[LAK with a full core hole on r2SCAN geometries] Ga-Zn-O in the amorphous phase (Ga:Zn at. ratio 1:1), O atom (neighbours Ga at 1.83 Å (which has 4 O), Ga at 1.94 Å (5 O), Ga at 2.00 Å (5 O)), melt-quench model no. 1, without defects, 1 eV smearing, energy calibration from the experimental ZnO peak position (remark: such values missed their lab check; a learned potential made the glass): O K-edge absorption onset at a cross section of 0.25 Mb = 532.42 eV, normalized first moment of the O K-edge XAS spectrum over 528–548 eV = 539.11 eV, O K-edge NEXAFS peak position (1st of 3) = 534.0 eV, O K-edge XAS peak position (peak 2 of 3) = 541.2 eV, E_peak (O K-edge absorption, peak 3 of 3) = 546.8 eV
[HISS] an O vacancy with added 2 H near the interface of SiO2 on the polar faces of GaN, 2.5 Å into the amorphous SiO2 from interface 1, the Ga face, (0001), of GaN against SiO2 (remark: one site in one model; the passivant doesn't stay bonded at the defect; the defect moves or rebonds away from this site; the same calculation in HSE06 missed its lab check): E_t − E_v (+4/+2), GaN = 1.78 eV
[r²SCAN] Rh at the Σ19 (116)[1-10] symmetric tilt grain boundary in bcc Mo, substituting on the most open Mo site, one solute atom per 0.61 nm² (remark: this method missed its lab check): ΔE_seg (bulk Mo substitutional reference, negative = exothermic segregation) = -0.69 eV
[LC-ωPBE-D3(BJ)/SMD//B3LYP-D4] Si–N bond cleavage by aqueous HF₂⁻ in the silicon nitride cluster model Si(OH)₃-NHSiH₃, 1 M etchant, 6 more waters treated explicitly, associative channel (remark: this method missed its lab check; ωB97M-V's Si-N barriers are far below those from measured etch rates): ΔG‡ at 25 °C (maximum rise in G from the reactants or any prior minimum) = 54.7 kJ/mol, base-10 logarithm of the per-bond Eyring rate in s⁻¹ at 25 °C and an etchant concentration of 1 mol L⁻¹ = 3.2
[HSE06-D3(BJ)//r2SCAN+rVV10] α-cristobalite SiO2(101) with 4.9 single silanols per nm², reaction O-Sb(OEt)2* + Sb(SiMe3)3 → O-Sb(OEt)(Sb(SiMe3)2)* + SiMe3(OEt) (ligand swap with a co-reactant; following O-H* + Sb(OEt)3 → O-Sb(OEt)2* + EtOH; the grafted Sb is bonded to one O of the surface), 1.63 nm² cell (remark: not checked against measurements): pre-reaction adsorption energy, negative when bound = -1.08 eV, overall reaction energy, from separated reactants to separated products = -0.87 eV, reaction energy for the lowest-energy site found, between separated reactants and separated products = -1.20 eV, E_rxn with the gaseous product still adsorbed, relative to the separated reactants = -0.65 eV
[r2SCAN+rVV10//rev-vdW-DF2] C₂H₅ adsorbed on an aluminum-terminated Al₃Ti(110) slab precovered with 10.7 carbon atoms per nm², periodic surface cell of 1.4 square nanometres (remark: the same calculation in rev-vdW-DF2 missed its lab check on clean surfaces; the surface itself rearranges; the layer rearranges into a lower form than its reference; the layer has a lower arrangement that the search missed; may include a further rebuilding of the surface): E_f (vs. CH₄(g), H₂(g)) = 0.16 eV, change in adsorption energy relative to the clean surface (positive = weaker binding) = -1.19 eV
[r2SCAN-D4//rev-vdW-DF2] sublimation 1/2 Fe2(C4H14NSi2)4(s) → FeC8H28N2Si4(g) (C4H14NSi2 has SMILES C[SiH](C)[N-][SiH](C)C), P-1 phase, molecular solid, 1 formula unit in each primitive cell (remark: the same calculation in rev-vdW-DF2 missed its lab check on differences between like compounds; the crystal's bond lengths may be wrong, to judge by measurements): enthalpy of sublimation at 298 K = 167.9 kJ/mol
[HISS] interstitial H in amorphous In-Si-O with an In/Si atomic ratio of 14/1, number of atoms: 152, sample index: 6 (remark: a learned potential made the glass; not checked against measurements; the trap may ionise in a larger cell): E_CBM − ε(+1/-1), each charge state in its own ground-state site = -0.94 eV
[LAK on r2SCAN geometries] amorphous Ga₂O₃, Ga atom (bonded to 5 O; 3.67 Å from the defect) at an O vacancy (charge 0; the missing O was bonded to 3 Ga; nearest metals Ga at 1.4 Å, Ga at 1.6 Å, Ga at 2.3 Å, Ga at 3.1 Å and Ga at 3.6 Å) (remark: such values missed their lab check; a learned potential made the glass): ⁷¹Ga quadrupole coupling C_Q (eQV_zz/h) = 9.1 MHz
[r2SCAN+rVV10 with HSE06 band edges] Ge₄SSe₃ (P-1), cobalt at the germanium position, ordered alloy, host site 2i (neighbors: 1 × S, 2 × Se, ⟨d⟩ = 2.53 Å) (remark: such peaks were too low in GaN; this method missed its lab check on levels): emission peak energy for radiative electron capture in charge state 0 = 0.65 eV
[r²SCAN] amorphous In-Ga oxide (In:Ga = 1:5), In atom (bonded to 5 O; 3.42 Å from the defect) at interstitial H (charge -1; as a hydroxyl; nearest metals Ga at 2.2 Å, In at 2.6 Å, Ga at 2.8 Å, Ga at 2.8 Å and Ga at 3.1 Å) (remark: not checked against measurements; a learned potential made the glass; metals trap two of the electrons, and in HSE06 such forms are almost never as stable as charge +1; includes a lasting rearrangement of the glass; without the cell's charged background, about 0.2 eV higher per unit of positive charge; with the core hole its sign may differ): initial-state In 1s core-level shift (CLS) from the mean In binding energy in the defect-free film = 0.20 eV, defect-induced initial-state shift in the In 1s binding energy of the same atom = 0.60 eV
[RPBE//r2SCAN+rVV10] clean Si(001)-(2×1) surface, ε_xx = ε_yy = −3.0%, reaction S (adatom) + Si (top layer) → S (top layer) + Si (adatom) (an adatom's exchange into the top layer), 2.22 nm² simulation cell (remark: not checked against measurements): activation barrier, largest rise from a minimum to a saddle = 1.51 eV, backward barrier, largest climb from a minimum to a saddle = 0.90 eV
[r2SCAN+rVV10] short-circuited SrNbO₃(001)/wurtzite GaN(0001)/SrNbO₃(001) capacitor with SrO-terminated electrodes, 8 cation planes thick, cubic perovskite SrNbO3 strained to fit the film, abrupt single-domain model, at the interface that the polarization points away from (remark: not checked against measurements; an electrode reconstructed): interface distance d from the film's terminal cations to the electrode's first atomic layer = 3.04 angstrom, out-of-plane buckling of the electrode's atomic layer adjacent to the film = 1.04 angstrom, Bader charge per unit area of the electrode half nearer the interface = 4.63 e/nm², average net Bader charge of the outermost N in the film = -1.66 e, greatest out-of-plane protrusion of the film's N atoms past its interfacial cation layer = 0.73 angstrom
[HSE06 on r2SCAN geometries] In-Ga-O in the amorphous phase (In:Ga at. ratio 3:1), O atom (bonded to 4 In; to 3 In and 1 Ga without the defect; 3.28 Å from the defect) at interstitial H (charge -1; as H on metal; nearest metals In at 1.7 Å, In at 2.1 Å, In at 2.9 Å, Ga at 3.0 Å and In at 3.6 Å) (remark: such values missed their lab check; a learned potential made the glass; usually not the lowest form at this charge; includes a lasting rearrangement of the glass): ¹⁷O C_Q = -2.63 MHz
[r²SCAN] In_Mg-doped MgZnO₂ (Pmc2_1, 3.12% of Mg sites, 6.6×10^20 cm^-3), ordered alloy, periodic array of neutral dopants, at the undoped r2SCAN lattice, site symmetry m (remark: not checked against measurements): average first-shell distance around indium = 2.075 angstrom, smallest interatomic separation between In and its nearest neighbors (NN) = 2.066 angstrom, largest distance from In to a nearest neighbor = 2.090 angstrom, displacement of the In atom from its ideal lattice site = 0.02 angstrom, mean bond distance between the atom to be replaced and its first neighbours in the perfect host crystal = 1.964 angstrom
[r2SCAN+rVV10] SnS-type PbGeSSe monolayer with Ge and S on top and Pb and Se on the bottom, fixed-cell uniform switching path, s the path length in the coordinates of every atom (remark: not checked against measurements): off-centre displacement of the metal atoms along the armchair axis at s = 0.17 Å = 0.42 angstrom, off-centre displacement of the metal atoms along the armchair axis at s = 0.32 Å = 0.32 angstrom, off-centre displacement of the metal atoms along the armchair axis at s = 0.48 Å = 0.21 angstrom, off-centre displacement of the metal atoms along the armchair axis at s = 0.62 Å = 0.12 angstrom, off-centre displacement of the metal atoms along the armchair axis at s = 0.77 Å = -0.01 angstrom, off-centre displacement of the metal atoms along the armchair axis at s = 0.98 Å = -0.17 angstrom